First-principles data

Formula & Symmetry & System & Theory & Remark & Result \\
\hline
β-silicon nitride & P6_3/m, #176 & interstitial Ti & DD-RSH-CAM & a lower state may be missing; this method missed its lab check on levels & emission bandwidth at 300 K for hole capture by a center of charge +1 0.54 eV \\
ferroelectric orthorhombic zirconia & - & Al atom occupying a Zr lattice site & r2SCAN with HSE06 band edges & a further charge may be stable; this method missed its lab check & highest stable charge q 1 e; lowest charge state that is stable -1 e \\
monoclinic hafnium oxide & - & C atom occupying an O lattice site, 3-fold O site, q = -2, 1e20 cm⁻³ defects, no phonon-carrier scattering, relaxation time approximation at 300 K & HSE06 (partly with r2SCAN force constants) + T-matrix and Boltzmann transport & the same calculation in r2SCAN missed its lab check on dopants that give free carriers; the defect's scattering is probably a little low; the host's anharmonic force constants fit less well than usual & cut-off frequency below which phonon modes account for 50% of the lattice heat conduction 2.1 THz; phonon MFP Λ at κ_cum/κL = 50% 37 nm \\
aqueous cleavage of the Si-Si bond of Si(OH)-Si across the dimer of a nine-atom cage cut from Si(100) and capped with H (a cluster model of silicon) by F⁻ & - & 1 M etchant, 3 more waters treated explicitly, associative channel & ωB97M-V/C-PCM//B3LYP-D4 & this method missed its lab check & overall free-energy barrier ΔG‡ (25 °C, largest climb from the reactants or any earlier minimum) 69.4 kJ/mol; base-10 logarithm of the per-bond Eyring rate in s⁻¹ at 25 °C and an etchant concentration of 1 mol L⁻¹ 0.6 \\
Al6Re & Cmcm & r2SCAN structure, axes b < a < c & HSE06 & - & average Fermi velocity 6.78 ×10⁵ m/s \\
amorphous oxide of In and Zn in the atomic ratio 1:3 & - & O atom (neighbours Zn at 1.98 Å (which has 4 O), In at 2.06 Å (5 O), Zn at 2.07 Å (4 O), In at 2.17 Å (5 O); 3.47 Å from the defect) at an O vacancy (charge +2; the missing O was bonded to 1 In and 3 Zn; nearest metals Zn at 1.7 Å, In at 2.0 Å, Zn at 2.6 Å, Zn at 3.1 Å and Zn at 3.2 Å) & r2SCAN & such values missed their lab check; a learned potential made the glass & oxygen-17 quadrupolar coupling C_Q -2.47 MHz; η (EFG) 0.70 \\
α-cristobalite SiO2(101) with 4.9 single silanols per nm² & - & adsorbed product of the step O-H* + Mo(NtBu)2(NMe2)2 → O-Mo(NtBu)(NHtBu)(NMe2)2*, coverage 0.61 per nm² & r2SCAN on r2SCAN+rVV10 geometries & the product may have lower forms & ΔE_vac (adsorbate-covered minus adsorbate-free surface) -1.12 eV \\
gas-phase dissociative ionization e⁻ + SiCl4(NHMe2) → SiCl3(NHMe2)⁺ + Cl + 2 e⁻ & - & - & PBE0-D3(BJ)//ωB97X-D3(BJ) & not checked against measurements & thermodynamic threshold energy at 0 K 9.17 eV \\
arsenic dangling-bond site (2 Ga + 1 In back bonds) with extra H near the interface that Al2O3 forms with the (110) surface of In0.5Ga0.5As & - & 1.0 Å into the In0.5Ga0.5As from interface 2, lower (110) face of In0.5Ga0.5As against Al2O3 & TASK & one site in one model; one charge is only metastable; a lower structure may be missing; the same calculation in HSE06 missed its lab check & ε(0/-1) − E_VBM, In0.5Ga0.5As 1.45 eV \\
rhombohedral Ca2Pd3Ge & R-3m, #166 & - & TASK & not checked against measurements & AFS (sum of spin-up and spin-down) 15.0 Å⁻²; average Fermi velocity 7.77 ×10⁵ m/s; density of states at the Fermi level 0.251 states/(eV atom) \\
non-crystalline Ga2O3 & - & O atom (bonded to 3 Ga; 3.45 Å from the defect) (the higher in coupling of 2 such) at an O vacancy holding one H (charge -1; as H on metal; the missing O was bonded to 4 Ga; nearest metals Ga at 1.2 Å, Ga at 1.5 Å, Ga at 3.2 Å, Ga at 3.4 Å and Ga at 3.4 Å) & HSE06 on r2SCAN geometries & such values missed their lab check; a learned potential made the glass; metals trap two of the electrons, and in HSE06 such forms are almost never as stable as charge +1 & oxygen-17 quadrupolar coupling C_Q 5.08 MHz \\
InGaZnO4 (amorphous, quench rate = 270 K/ps) & - & In atom (with a share of the trapped electrons; neighbours O at 2.05, 2.19, 2.25 and 2.27 Å; nearest metal Zn at 2.93 Å; 1.76 Å from the defect) at an O vacancy (charge 0; the missing O was bonded to 2 In and 1 Zn; nearest metals Zn at 1.7 Å, In at 1.8 Å, In at 2.3 Å, Ga at 3.2 Å and Ga at 3.2 Å) & r2SCAN ΔSCF & not checked against measurements; a learned potential made the glass & In 3d core-level binding energy shift relative to the In average in the defect-free film -0.76 eV \\
bare Ru(10-10) & - & reaction MoO2Cl2 → MoO2Cl* + Cl*, 0.92 nm² cell, gas at 10 Pa & transition-state theory on optB88-vdW//r2SCAN+rVV10 & r2SCAN+rVV10 missed its lab check on sticking probabilities; its electronic state is in doubt; no saddle was found; r2SCAN+rVV10's magnetism here may be an artefact; the path is probably at a poor site; the product can fall back, so it assumes a further step that takes 1 s & log10 of the net rate per site in s⁻¹ at 150 °C, ignoring competing reactions -4.2; log10 of the net rate per site in s⁻¹ at 250 °C, ignoring competing reactions -3.3; log10 of the net rate per site in s⁻¹ at 350 °C, ignoring competing reactions -2.7; log10 of the net rate per site in s⁻¹ at 450 °C, ignoring competing reactions -2.3 \\
tetragonal CaRu2P2 & I4/mmm, #139 & r2SCAN-relaxed structure & PBEsol & - & average Fermi velocity 6.32 ×10⁵ m/s \\
the reaction SiICH3* → CH3* + SiI* on Si-terminated NbSi2(10-12) & - & - & rev-vdW-DF2 & not checked against measurements; a pose with a barely broken bond is lower & reaction energy E_rxn, non-interacting separate adsorbates -0.51 eV \\
diamond cubic Si & Fd-3m & interstitial B, in its lowest form at each charge & DD-r2SCAN & - & lowest principal value of the force dipole tensor at defect charge q = -1, Fermi level at the top of the valence band (positive when it dilates the crystal) -7.1 eV; intermediate principal value of the elastic dipole tensor (positive = expansive) for charge state -1, Fermi level at the VBM -6.4 eV; largest eigenvalue of the defect force-dipole tensor at charge -1, with the Fermi level at the valence band edge (positive when the defect expands the lattice) 15.5 eV \\